Computed values

compound & space group & case & method & remark & result & observed \\
\hline
Cd$_2$Zn$_2$PSe$_2$Br & Pc, #7 & - & r²SCAN+rVV10 & - & theoretical E$_{gap}$ 1.57 eV & - \\
Hf$_6$Ru$_2$Pd$_5$Al$_{16}$ & I4/mmm, #139 & - & r²SCAN & - & B$_0$ 146 GPa & - \\
Rh$_2$Te$_2$O$_6$(TeO$_3$) & Cc, #9 & - & r²SCAN & - & ρ 6.72 g/cm³; formation energy with respect to competing phases 52 meV per atom; cohesive energy 4.04 eV/atom & - \\
W$_2$NiPt$_3$ & Pmmm, #47 & neutral missing nickel atom, Ni-rich & r²SCAN & - & defect formation enthalpy ΔH$_f$ 2.04 eV & - \\
Sr$_{23}$ThPoTe$_7$O$_{48}$ & P$\bar{1}$, #2 & - & r²SCANh & - & formation enthalpy -2.56 eV/atom & - \\
PdPt$_3$Sn$_4$S$_4$(001) slab & P$\bar{1}$, #2 & - & the study of adsorption in HSE06+D4 (starting from r²SCAN+rVV10's structures) & - & ΔE$_{ads}$(CO) at the HSE06-D4 level -1.08 eV & - \\
TaFeOsAl & F$\bar{4}$3m, #216 & - & r²SCAN & - & ρ 13.58 g/cm³; formation energy with respect to competing phases 7 meV per atom; cohesive energy 6.55 eV/atom & - \\
KYHfTiO6 & P21/c & - & r²SCAN+rVV10 & - & B$_0$ 124 GPa & - \\
tantalum digermanide (TaGe$_2$) & P6$_2$22, #180 & (11$\bar{2}$1) surface & RPBE & - & adsorption energy of intact N$_2$ (RPBE) -0.68 eV & - \\
Ba$_3$Fe$_2$TiO$_9$ & P6$_3$mc, #186 & - & HSE & - & theoretical E$_{gap}$ 2.17 eV & - \\
Ti$_5$C$_3$N & R3m, #160 & - & a learned potential, on slabs that it relaxed and DFT didn't & - & area-weighted surface energy of the Wulff shape (MLIP-relaxed slabs, no DFT relaxation) 2.10 J/m^2; surface area share of the dominant form in the equilibrium morphology (slabs relaxed by ML potential, not DFT) 76 %; flatness of the Wulff construction from slabs optimized with a machine-learned interatomic potential and not with DFT 1.15; equilibrium morphology elongation (slabs optimised with an ML potential, not with DFT) 1; Wulff shape sphericity (MLIP-relaxed slabs, no DFT relaxation) 0.84 & - \\
UNbB$_2$ & Cmcm, #63 & - & r²SCAN & - & formation enthalpy -0.38 eV/atom & - \\
FeCo$_2$Si$_3$(010) slab & P2$_1$2$_1$2$_1$, #19 & - & r²SCAN & - & surface energy per unit area 2.03 J/m^2 & - \\
lead aluminate (PbAl$_2$O$_4$) & Cmcm, #63 & - & a fit to the RPA's screening (on r²SCAN's bands) & - & range-separation parameter μ 1.30 Å⁻¹ & - \\
Y$_{12}$ScMg$_{45}$ & R$\bar{3}$m, #166 & - & r²SCAN & - & B$_0$ 44 GPa & - \\
Hf$_2$V$_3$Si(20$\bar{2}$1) slab & P6$_3$/mmc, #194 & - & r²SCAN & - & surface energy per unit area 2.16 J/m^2 & - \\
W2As3TeSe3 & P312 & (0001) surface & r²SCAN+rVV10 & - & surface energy per unit area 0.14 J/m^2 & - \\
Sc$_2$TiWN$_4$ & Pmmn, #59 & - & r²SCAN & - & magnetization M 0.00 μ_B/atom & - \\
Zr$_3$NiPt$_2$In$_2$Te & Imm2, #44 & - & GGA-PBEsol & - & ρ 9.72 g/cm³; formation energy with respect to competing phases 28 meV per atom & - \\
Au$_2$SiS$_3$ & P$\bar{1}$, #2 & gap: HSE06, wavelength: 589, thickness: 500 & r²SCAN+rVV10 with independent particles and HSE06's gap, where absorption reaches 1 per μm & by direct transitions alone, 0.16 eV above the indirect gap & E(α = 1 μm⁻¹) 3.39 eV & - \\
NaSc6N2 & P3 & - & r²SCAN & - & theoretical E$_{gap}$ 0.00 eV & - \\
trinickel phosphide (Ni$_3$P) & Pnma, #62 & - & r²SCAN+rVV10 & - & formation enthalpy -0.42 eV/atom & Ni3P (I-4): formation enthalpy -50.2 kcal/mol, or -0.544 eV/atom (298 K) \\
Co$_4$SiP$_3$ & Pm, #6 & - & HSE & - & theoretical E$_{gap}$ 0.00 eV & - \\
Ni$_{13}$IrO$_{14}$ & R$\bar{3}$, #148 & - & r²SCAN+U & - & site magnetic moment (max.) 1.66 μB; μ_0M_s 0.04 T; Fermi-level spin polarization magnitude 100 %; energetic preference for ferromagnetism over the lowest-lying alternative ordering -75 meV per magnetic atom & - \\
ScAu2In & P2/m & - & r²SCAN & - & formation enthalpy -0.62 eV/atom & - \\
BiTcO$_5$ & P$\bar{1}$, #2 & - & rev-vdW-DF2 & - & volume per atom 16.4 Å³/atom & - \\
HgSn(BO$_3$)$_2$ & R$\bar{3}$, #148 & - & r²SCAN+rVV10 & - & theoretical E$_{gap}$ 2.39 eV & - \\
Ga17O21N3 & Cm & (101) surface & r²SCAN+rVV10 & may be polar & surface energy per unit area 1.59 J/m^2 & - \\
In2AsSe & P4/mmm & - & r²SCAN & - & B$_0$ 67 GPa & - \\
NaZr$_2$CH$_2$ & P$\bar{3}$m1, #164 & - & r²SCAN+rVV10 & - & formation enthalpy -0.58 eV/atom & - \\
YIr$_3$ & Pm$\bar{3}$m, #221 & neutral missing iridium atom, Ir-rich & r²SCAN & - & defect formation enthalpy ΔH$_f$ 0.64 eV & - \\
Ag$_2$SiTe$_2$Se(100) slab & Cmc2$_1$, #36 & - & r²SCAN+rVV10 & - & E$_{vac}$ − E$_{CBM}$ (semilocal DFT) 4.07 eV; ionisation potential from a semi-local functional 4.90 eV & - \\